r²SCAN gives a C vacancy near the interface of Al2O3 on 4H-SiC(0001) (5.9 Å into the 4H-SiC from interface 2, the C face, (000-1), of 4H-SiC against Al2O3, at a site bonded to 4 Si) (remark: one site in one model; shallow levels aren't counted) a thermodynamically stable charge state with E_F at the 4H-SiC valence band maximum of 2 e and an equilibrium defect charge with E_F aligned to the bottom of the conduction band of 4H-SiC of -2 e.

r2SCAN+rVV10//rev-vdW-DF2 gives the reaction CH3C* → CH2C* + H* on Ni/Si-terminated NiSi(010) (axes b < a < c) (remark: the same calculation in rev-vdW-DF2 missed its lab check) a reaction barrier measured from the adsorbed reactant of 0.55 eV.

ωB97X-D3(BJ) gives the transition state of the gas-phase oxidative addition Rh(acac) + H2S → RhH(acac)(SH) (triplet path; acac: acetylacetonate) a bond-breaking S···H distance of 1.74 Å, a bond order (Mayer) of the S–H bond undergoing cleavage of 0.42, a forming Rh–S bond length of 2.23 Å, a Mayer's bond order for the nascent rhodium-sulfur bond of 0.97, a forming Rh–H bond length of 1.61 Å and a Mayer's bond order for the nascent rhodium-hydrogen bond of 0.61.

r²SCAN gives a freestanding 1.29 nm thick membrane with (001) surface orientation, made of tetragonal diplatinum silicide [I4/mmm, no. 139] (9 atomic layers, Si-terminated on both sides, T = 300 K, transport along [110]) (remark: not checked against measurements) a ballistic Landauer conductance per unit width at μ − E_F = -0.2 eV of 8.98 G₀/nm, a ballistic Landauer conductance per unit width at μ − E_F = -0.1 eV of 8.53 G₀/nm, a ballistic Landauer conductance per unit width at μ − E_F = +0.1 eV of 6.81 G₀/nm and a ballistic Landauer conductance per unit width at μ − E_F = +0.2 eV of 6.91 G₀/nm.

r²SCAN gives α-Ga2O3 (R-3c) with Al at 3.12% of the Ga positions and a dopant density of 1.3 × 10²¹ /cm³ (periodic dopants in charge state q = 0, undoped lattice parameters from r2SCAN, w/o SOC) (remark: not checked against measurements) a number of free carriers per dopant atom in the host bands of 0.00.

harmonic transition-state theory on optB88-vdW//rev-vdW-DF2 gives the reaction NO* → N* + O* on Si/Ti-terminated C54-TiSi2(131) (axes a < b < c) (remark: the same calculation in rev-vdW-DF2 missed its lab check on barriers) a lg(k_fwd/s⁻¹) at 200 °C of 10.1, a lg(k_fwd/s⁻¹) at 300 °C of 10.6, a lg(k_fwd/s⁻¹) at 400 °C of 11.0 and a log10 of the reverse reaction rate per site in s⁻¹ at unit coverages and 300 °C of -17.7.

harmonic transition-state theory on RPBE//rev-vdW-DF2 gives the reaction Ni(iPr-amd)2* → Ni(iPr-amd)* + iPr-amd* on Al/Ni-terminated NiAl(110) precovered with 7.3 CH3 per nm² (1.64 nm² cell, iPr-amd: N,N'-diisopropylacetamidinate) (remark: the barrier may be too high, as the path starts above the reactants' lowest state; only an estimate, as no saddle converged; may be too fast, as any rise to the separated fragments isn't counted) a log10 of the probability of reaction per impinging gas molecule at 300 °C, provided the layer does not block it of -48.3.

HSE predicts that Si on Hf's site next to Zr on Hf's site in HfO2 [Pca21] (charge +1, spin 1/2, about C1 symmetry, nucleus: O with 1 Si at 1.78 Å, 1 Hf at 2.48 Å and 1 Zr at 2.71 Å, with the most spin) (remark: the electron may be partly the host's own) has a ¹⁷O A-tensor eigenvalue of smallest magnitude of 60.1 MHz, a ¹⁷O principal hyperfine coupling constant (middle by magnitude) of 60.5 MHz, a ¹⁷O principal hyperfine coupling constant (largest in magnitude) of -275 MHz and a core contribution to the ¹⁷O Fermi contact term of 95.9 MHz.